Simulation summary

With PBEsol, we obtain for a substitutional Mg impurity at the In site (MgIn) in rock salt indium monophosphide (Fm-3m, no. 225) (substituted fraction x = 1/16) a mean density of states in a window of roughly ±0.4 eV centred on EF of 0.506 states/eV per atom.
Calculations on the (001) surface of NbVSi (Pnma) (15.7 Å film) with r²SCAN yield a mean density of states in a window of roughly ±0.2 eV centred on EF of 0.558 states/eV per atom.
With LDA, we obtain for a neutral In-on-Y antisite in YCoIn5 (P4/mmm) (28-atom cell) a mean density of states in a window of roughly ±0.4 eV centred on EF of 0.488 states/eV per atom.
Calculations on a neutral Te vacancy (site 3 of 6) in HfZrPtTe6 (P3m1) (36-atom cell, from the pure elements) with r²SCAN+D3(BJ) yield a defect formation enthalpy ΔHf of 3.63 eV.
With HSE06, we obtain for monoclinic Ga3Ag4 (Cm, no. 8) a mean atomic volume of 17.5 Å³/atom.
With LDA, we obtain for a substitutional Pt impurity at the Pd site (PtPd) in tetragonal Pd2YSi2 (I4/mmm, no. 139) (dopant: Pt, 25%) a mean density of states in a window of roughly ±0.4 eV centred on EF of 0.510 states/eV per atom.
Calculations on the (1 1 0) surface plane of cubic PtFeMnTi (F-43m, no. 216) (4.2 Å slab) with optPBE-vdW (remark: doubtful) yield an electron work function of 4.50 eV.
With PBEsol, we obtain for rhombohedral zirconium(II) bromide (ZrBr2) (R-3, no. 148) a ΔEf of -1.41 eV/atom. Measurements on ZrBr2 (phase not stated) find a formation enthalpy of -96.7 kcal/mol (298 K).
With PBEsol, we obtain for tetragonal Cu6NiRh (P4/mmm, no. 123) a mean density of states in a window of roughly ±0.4 eV centred on EF of 0.801 states/eV per atom.
With r²SCAN, we obtain for the (0 1 0) surface plane of triclinic ordered In0.5Al0.5Se (P-1, no. 2) (15.1 Å slab) an IP of 5.22 eV.
Calculations on monoclinic PdTiZr2Te8 (Pm, no. 6) with TM (remark: doubtful: it includes the strain energy of another functional's geometry) yield a ΔEf of -0.70 eV/atom.
With r²SCAN, we obtain for a neutral B interstitial in Sr2Rh5Zn5 (Pmmm) (24-atom cell) a largest displacement of a host atom of 0.522 Å.